Computed values

| Formula | Space group | Method | Result |
|---|---|---|---|
| PuZn2P2 | P-3m1, no. 164 | r2SCAN meta-GGA | N(EF) including spin-orbit coupling 0.15 per eV per atom |
| YIr2GaSi | P4/nmm | r2SCAN meta-GGA | N(EF) including spin-orbit coupling 0.53 per eV per atom |
| V4WMn3 | P4/mmm | r2SCAN meta-GGA | N(EF) including spin-orbit coupling 0.43 per eV per atom; cohesion energy calculated with SO coupling 4.64 eV atom⁻¹ |
| PtCu2Au8 | C2/m, no. 12 | r2SCAN meta-GGA | N(EF) including spin-orbit coupling 0.32 per eV per atom |
| MnRh3Pt12 | P4/mmm, no. 123 | r2SCAN meta-GGA | N(EF) including spin-orbit coupling 1.28 per eV per atom; cohesion energy calculated with SO coupling 5.18 eV atom⁻¹ |
| Sr3Sn2N2 | I4/mmm, no. 139 | r2SCAN meta-GGA | N(EF) including spin-orbit coupling 0.32 per eV per atom |
| Ti4Bi2N | I4/mmm, no. 139 | r2SCAN meta-GGA | N(EF) including spin-orbit coupling 0.50 per eV per atom |
| YMg3Pt2 | C2/m, no. 12 | r2SCAN meta-GGA | N(EF) including spin-orbit coupling 0.44 per eV per atom; cohesion energy calculated with SO coupling 4.03 eV atom⁻¹ |
| Ta4Ga2CN | P-3m1 | r2SCAN meta-GGA | N(EF) including spin-orbit coupling 0.31 per eV per atom |
| Sc8Ru2Sn | Imm2, no. 44 | r2SCAN meta-GGA | N(EF) including spin-orbit coupling 0.53 per eV per atom |
| Ba2Rh3IrSb4 | P-4m2, no. 115 | r2SCAN meta-GGA | N(EF) including spin-orbit coupling 0.61 per eV per atom |
| TaNb12Sn3 | Pmmm, no. 47 | r2SCAN meta-GGA | N(EF) including spin-orbit coupling 1.02 per eV per atom |